Formula & Symmetry & Case & Theory & Remark & Result \\
\hline
rhombohedral GaSCl & R3m & - & HSE06+D3 & - & mass density 3.176 g/cm3; mean nearest-neighbor separation 2.186 angstrom; cell parameter a 3.644 angstrom; cell parameter along the c axis 18.71 angstrom; mean bond length between the Ga site and its 4 nearest neighbours 2.270 angstrom \\
YAlCl6 & C2 & +1% biaxial strain in the (001) plane & rev-vdW-DF2 & - & energy difference ΔE with respect to the unstrained lattice 0.572 meV/atom; half-trace of the in-plane stress tensor (compression negative) 0.586 GPa \\
InAl3P4 & Amm2 & -2% biaxial strain in the (100) plane & GFN1-xTB (tight binding) & - & energy difference ΔE with respect to the unstrained lattice 7.286 meV/atom; half-trace of the in-plane stress tensor (compression negative) -2.598 GPa \\
LuNbCo4 & F-43m & - & DFT-r2SCAN & - & formation enthalpy 0.01 eV/atom \\
orthorhombic TaNb$_2$WSe$_8$ & Imm2 & - & r2SCAN-L & - & D(E) averaged from about 0.4 eV below to about 0.4 eV above E$_F$ 0.599 states/eV per atom \\
PbSn4O9 & C2 & - & HSE12s & doubtful: the cell is unstable against strain in DFT & Hill-averaged shear modulus G$_H$ 31.93 GPa; modulus of elasticity (Hill average) 85.85 GPa; Poisson's ratio (Hill) 0.344; speed of sound (longitudinal, polycrystalline) 4.615 km/s; transverse wave speed c$_T$ in a polycrystalline solid 2.249 km/s; Debye temperature Θ$_D$ from the average sound velocity 301.6 K \\
tetragonal Si (silicon) & P4$_2$/mnm & - & DFT-PBEsol & - & median optical excitation energy 3.697 eV; energy difference ΔE with respect to the P43212 phase 3.98 meV/atom \\
HfOS & P213 & +3% uniaxial strain along [001] & DFT-PBEsol & - & average volume per atom 15.1 Å³/atom \\